{"formula": "Cu2O(100) with 5.6 bridging OH per nm² (a model of copper's native oxide) versus amorphous SiO2 with 4.1 OH per nm²", "case": "initial uptake of tetraisopropoxohafnium with no inhibitor, precursor at 10 Pa", "xc": "transition-state theory on rev-vdW-DF2//r2SCAN+rVV10 (no better than guessing on published processes)", "remark": "this method missed its lab check on sticking probabilities; first steps on ideal surfaces, not a film's selectivity; one patch of a glass that a learned potential made; the slab has a lower form; this approach missed its lab check on selectivity", "log10 of the uptake rate ratio, surface-oxidized Cu versus SiO2, 150 °C": 0.0, "log10 of the uptake rate ratio, surface-oxidized Cu versus SiO2, 250 °C": 0.0, "log10 of the uptake rate ratio, surface-oxidized Cu versus SiO2, 350 °C": 0.2}